DFT results

Q: What does PBEsol give for the (110) face of anatase-type ZrO₂ (I4₁/amd) (4.2 Å slab)?
A: The average nearest-neighbour interatomic distance is 1.966 angstrom, the film thickness measured between the outermost atomic centers is 2.923 angstrom and the minimum interatomic distance is 1.928 angstrom.

Q: What does rev-vdW-DF2 give for a nanosheet of trigonal Ge₂Al₂S₅ (P3̄m1) (1L nanosheet)?
A: The average nearest-neighbour interatomic distance is 2.518 angstrom, the thickness between the outermost atoms is 11.98 angstrom and the unit-cell parameter a is 3.622 angstrom.

Task: estimate the PBE result for the (001) face of rock-salt ZrN (Fm3̄m) (9.2 Å slab).
Answer: average nearest-neighbour interatomic distance 2.224 angstrom, film thickness measured between the outermost atomic centers 6.970 angstrom and minimum interatomic distance 2.146 angstrom

Q: What does PBE give for the (112̄0) face of trigonal PdTeSe (P3m1) (5.9 Å slab)?
A: The average nearest-neighbour interatomic distance is 2.546 angstrom, the film thickness measured between the outermost atomic centers is 3.698 angstrom and the minimum interatomic distance is 2.461 angstrom.

Q: What does PBEsol give for the (010) face of monoclinic SnAlY₂Si₂ (C2/m) (6.2 Å slab)?
A: The average nearest-neighbour interatomic distance is 2.739 angstrom, the film thickness measured between the outermost atomic centers is 4.449 angstrom and the minimum interatomic distance is 2.533 angstrom.

Task: estimate the PBEsol result for a (101̄0)-oriented slab of TaN (ca. 8 Å thick, outermost tantalum exchanged for vanadium).
Answer: average nearest-neighbour interatomic distance 2.110 angstrom, thickness between the outermost atoms 6.008 angstrom and distance from a substituted site to the nearest host atom in the film 2.055 angstrom

Q: What does PBE give for the (010) surface of Zn5S2SeTe2 (Imm2) (4.1 Å film)?
A: The average nearest-neighbour interatomic distance is 2.400 angstrom, the film thickness measured between the outermost atomic centers is 3.465 angstrom and the minimum interatomic distance is 2.257 angstrom.

Q: What does PBE give for a (110)-oriented slab of Mg₂Si (ca. 11 Å thick, outermost magnesium exchanged for beryllium)?
A: The average nearest-neighbour interatomic distance is 2.522 angstrom, the thickness between the outermost atoms is 8.638 angstrom and the distance from a substituted site to the nearest host atom in the film is 2.400 angstrom.

Q: What does r2SCAN give for the (100) face of tetragonal TlAuSe₂ (I4̄m2) (5.5 Å slab)?
A: The average nearest-neighbour interatomic distance is 2.614 angstrom, the film thickness measured between the outermost atomic centers is 5.342 angstrom and the minimum interatomic distance is 2.317 angstrom.

Task: estimate the PBE result for the (112̄0) face of trigonal InCuSSe (P3m1) (4.0 Å slab).
Answer: average nearest-neighbour interatomic distance 2.350 angstrom, film thickness measured between the outermost atomic centers 2.707 angstrom and minimum interatomic distance 2.289 angstrom

Task: estimate the PBEsol result for the (010) face of monoclinic Al₂In₂BAs₅ (Cm) (4.0 Å slab).
Answer: average nearest-neighbour interatomic distance 2.291 angstrom, film thickness measured between the outermost atomic centers 3.333 angstrom and minimum interatomic distance 1.998 angstrom

Task: estimate the PBEsol result for the (10-10) surface of AuZn (P63/mmc) (10.2 Å film).
Answer: average nearest-neighbour interatomic distance 2.581 angstrom, film thickness measured between the outermost atomic centers 8.456 angstrom and minimum interatomic distance 2.537 angstrom

Q: What does PBEsol give for the (100) face of orthorhombic Pt₂GeSi (Pmma) (7.4 Å slab)?
A: The average nearest-neighbour interatomic distance is 2.456 angstrom, the film thickness measured between the outermost atomic centers is 5.179 angstrom and the minimum interatomic distance is 2.449 angstrom.

Task: estimate the r2SCAN result for the (100) surface of Pb2SnSeTe2 (Imm2) (8.9 Å film).
Answer: average nearest-neighbour interatomic distance 2.907 angstrom, film thickness measured between the outermost atomic centers 6.909 angstrom and minimum interatomic distance 2.735 angstrom

Task: estimate the PBEsol result for the (11-20) surface of Ca2SbCl (P3m1) (9.2 Å film).
Answer: average nearest-neighbour interatomic distance 2.814 angstrom, film thickness measured between the outermost atomic centers 7.297 angstrom and minimum interatomic distance 2.678 angstrom

Q: What does rVV10 give for a nanosheet of monoclinic Sc₄SeTe₅ (Cm) (2-layer)?
A: The average nearest-neighbour interatomic distance is 2.824 angstrom, the thickness between the outermost atoms is 17.62 angstrom and the average layer spacing d_avg is 10.14 angstrom.